Computed values

Na₂O₆Sr₂ (#12) by HSEsol → net spin moment 0.00 μB/atom
ZnMoO2F4 (Pmn21) by r2SCAN+rVV10 → net spin moment 0.00 μB/atom
NaMn₆Ti₈O₂₄ (sodium manganese titanium oxide) (#47) by hybrid DFT (HSE06) (remark: the magnetic order is undecided) → net spin moment 0.03 μB/atom
SrWO₄ (strontium tungsten oxide) (#125) by DFT (r2SCAN) → net spin moment 0.00 μB/atom
LiMoO₃ (lithium molybdenum oxide) (#161) by DFT (r2SCAN) → net spin moment 0.00 μB/atom
RaBe₂As₂ (radium beryllium arsenide) (#139) by DFT (r2SCAN) → net spin moment 0.00 μB/atom
Ta₄InB₄ (tantalum indium boride) (#71) by DFT (r2SCAN) → net spin moment 0.00 μB/atom
GaAl₃B₅ (gallium aluminum boride) (#187) by DFT (r2SCAN) → net spin moment 0.00 μB/atom
Ir₂TiAl intermetallic (#123) by DFT (r2SCAN) → net spin moment 0.00 μB/atom
CuGe₈N₁₆Zn₇ (#1) by DFT (r2SCAN) (remark: the magnetic order is undecided) → net spin moment 0.03 μB/atom
Cu₆PtO₈ (copper platinum oxide) (#12) by hybrid DFT (HSE06) → net spin moment 0.00 μB/atom
CrWO₆ (chromium tungsten oxide) (#14) by hybrid DFT (HSE06) → net spin moment 0.00 μB/atom
Na₂CrO₄ (sodium chromium oxide) (#148) by r2SCAN+U → net spin moment 0.00 μB/atom
La3Be2B4 (P-3m1) by r2SCAN+rVV10 → net spin moment 0.00 μB/atom
La₂Nb₃C₅ (lanthanum niobium carbide) (#59) by DFT (r2SCAN) → net spin moment 0.00 μB/atom
SeTe₂Y₂ (#166) by DFT (r2SCAN) → net spin moment 0.00 μB/atom
CsTi5O8 (P1) by DFT (r2SCAN) → net spin moment 0.00 μB/atom
Ti6RhIn (Pm-3) by DFT (r2SCAN) (remark: the magnetic order is undecided) → net spin moment 0.43 μB/atom
Nb7Ir22Zn7 (C2/m) by DFT (r2SCAN) → net spin moment 0.00 μB/atom
CsKMg₂F₆ (cesium potassium magnesium fluoride) (#63) by r2SCAN+rVV10 → net spin moment 0.00 μB/atom
W₉S₁₇ (tungsten sulfide) (#12) by r2SCAN+rVV10 → net spin moment 0.00 μB/atom
MgNiPt₅Au₃ intermetallic (#25) by DFT (r2SCAN) (remark: the magnetic order is undecided) → net spin moment 0.00 μB/atom
InZr₂N₃ (indium zirconium nitride) (#166) by DFT (r2SCAN) → net spin moment 0.00 μB/atom
K4Na2(O2)3 (Pbca) by HSE06+D3 → net spin moment 0.00 μB/atom